First-principles data

crystal; symmetry; observed; functional; result
Cu3Mg2Ba(110) surface; Cmmm, orthorhombic; -; PET-MAD; "MLIP transition-state energy for NH3 dissociation on MLIP-relaxed structures 0.34 eV; ΔE_ads of undissociated NH3 (relaxed and computed with an ML potential) -1.06 eV; MLIP energy of adjacent coadsorbed NH3 fragments (MLIP-relaxed structures) -0.62 eV"
Cu5CsSe3; Pmma, orthorhombic; -; r2SCAN meta-GGA; "volumetric mass density 6.16 g/cm^3; decomposition energy ΔE_d (compound minus competing phases) 10 meV per atom; cohesive energy per atom 3.50 eV atom⁻¹"
bcc tantalum(211) surface; -; Ta (Im-3m): mean surface energy = 2.5 J/m² (solid-vapor, at the melting point); r2SCAN meta-GGA; γ_surf 2.94 J/m²
AlPtK(001) surface; P4/nmm, tetragonal; -; r²SCAN+rVV10; electron work function 2.10 eV